Computed values

LDA gives monoclinic Ni2Cl3Br [No. 12] a net magnetic moment of 0.67 μB/atom.
rev-vdW-DF2 predicts that a two-dimensional (2D) nanosheet of hexagonal GeC [No. 194] (2 layers) has an electron affinity of 4.00 eV.
PBE+D3(BJ) gives BaLaGaO4 [P212121] (remark: doubtful: it includes the strain energy of another functional's geometry) a formation energy of -2.75 eV/atom.
GGA-PBEsol gives the (110) surface of chalcopyrite MgSnAs2 [No. 122] (8.6 Å film) an ionization energy of 5.18 eV.
PET-OMat-S+D3(BJ) (machine-learned potential) gives W2Se3S [Cm] a formation energy of -0.65 eV/atom.
GGA-PBEsol gives the (10-10) surface of trigonal LuSc2N3 [No. 164] (5.6 Å film) (remark: doubtful) a density of states within about 0.2 eV of the Fermi level of 0.392 states/eV per atom.
r²SCAN predicts that cubic Si3Ge5 [No. 215] has a bulk modulus of 82 GPa.
HSE03 predicts that a two-dimensional (2D) nanosheet of CdI2-type PtO2 (1 layer) has a calculated smallest direct gap of 3.603 eV.
rev-vdW-DF2 gives a two-dimensional (2D) nanosheet of trigonal ZrSSe [No. 156] (1 layer) a mean distance to the nearest neighbour of 2.609 Å, a height between the outermost atoms of 3.030 Å and a lattice constant a of 3.722 Å.
optB88-vdW gives the (001) surface of CaBi2 [Cmcm] (4.5 Å film) a work function of 3.82 eV.
GGA-PBE gives trigonal TiSiC2 [No. 156] a calculated smallest direct gap of 1.378 eV.
r²SCAN predicts that an Al_Ge center (site 2 of 4) in monoclinic Ge4STeSe2 [No. 6] (1 in 16) (remark: doubtful: the moment doesn't fit the electron count, so bands are partly filled on this k-mesh) has a net spin moment of the cell of 0.555 μB and a largest spin moment on one atom of 0.059 μB.
HSE06@PBE gives rhombohedral Li2NbBiO6 [No. 146] a calculated gap between filled and empty levels of 2.937 eV.
revPBE predicts that a V_Al (q = 0) center (site 2 of 4) in monoclinic InAl4Sb5 [No. 8] (30-atom cell) (remark: doubtful: the moment doesn't fit the electron count, so bands are partly filled on this k-mesh) has a net spin moment of the cell of 0.871 μB and a largest spin moment on one atom of 0.087 μB.
GGA-PBE gives Se substituting for Cl (next to 1 Mg and 2 Zn) in a sheet of Mg2ZnCl6 (1 in 18) a substitution energy of 2.70 eV.
LDA predicts that cubic ZnCd3O4 [No. 215] has a volume of 14.5 Å³/atom.
HSE06@PBE gives the (11-20) surface of trigonal Ca2SbCl [No. 156] (9.2 Å film) an electron affinity of 2.46 eV.
GGA-PBE gives the (11-20) surface of Mg2SSe [P3m1] (6.2 Å film) a surface energy of 0.50 J/m2.
GGA-PBE predicts that trigonal Pt2Al3 [No. 164] has a volume of 16.4 Å³/atom.
r²SCAN predicts that diamond cubic Si [Fd-3m] has a bulk modulus of 97 GPa. In the lab, Si (Fd-3m) shows a bulk modulus of 98 GPa (diamond).
GGA-PBE gives monoclinic Mg2Ag4SiGeTe8 [No. 5] (remark: doubtful: it includes the strain energy of another functional's geometry) an energy of mixing from MgAg2GeTe4 and MgAg2SiTe4 in the I-4 structure of 0.540 meV/atom.
GGA-PBE gives the (110) surface of Heusler ScCu2In (4.5 Å film) a work function of 3.95 eV.
HSE06 predicts that trigonal Ce2ZrO6 [No. 164] has a calculated smallest direct gap of 3.314 eV.
GGA-PBEsol gives a Sb_Se center in tetragonal PtSe [No. 131] (1 in 16) a substitution energy of 1.17 eV.